Ba5SnI5 in C2/m / r2SCAN / net moment 0.00 μB per atom
Zn8Te7S in F-43m / HSE06 / net moment 0.00 μB per atom
Sr2GdCu2TaO8 in I4/mcm / r²SCAN+U / net moment 0.00 μB per atom
BeP2 in C2/c / r2SCAN / net moment 0.00 μB per atom
RbZnBr3 in Cmc21 / r²SCAN+rVV10 / net moment 0.00 μB per atom
ZnAlAsS in R3m / HSE06 / net moment 0.00 μB per atom
SrGaP in Cmcm / r2SCAN / net moment 0.00 μB per atom
Ba3Lu2O5Te in P4/mmm / r2SCAN / net moment 0.00 μB per atom